First-principles data

Q: What does LAK on r2SCAN geometries give for an O atom (bonded to 2 In and 1 Ga; 2.67 Å from the defect) at an O vacancy holding one H (charge -1; as H on metal; the missing O was bonded to 1 In, 1 Ga and 2 Zn; nearest metals Ga at 1.9 Å, Zn at 2.0 Å, In at 2.2 Å, Zn at 2.7 Å and Ga at 3.5 Å) in InGaZnO4 (amorphous, low density, 5.53 g/cm³) (remark: such values missed their lab check; a learned potential made the glass; it may ionize in a larger cell; metals trap two of the electrons, and in HSE06 such forms are almost never as stable as charge +1)?
A: The ¹⁷O QCC (C_Q) is 4.07 MHz.